First-principles data

At the HSE06 level, tetragonal silver cadmium gallium sulfide AgCd2GaS4 in I-42m shows a computed lowest direct bandgap of 2.13 eV. As measured, AgCd2GaS4 (orthorhombic, Pmn21) has an optical gap of 2.15 eV (300 K). At the HSE06 level, orthorhombic AlCaNaSi2O7 in Cmm2 shows a computed lowest direct bandgap of 6.78 eV.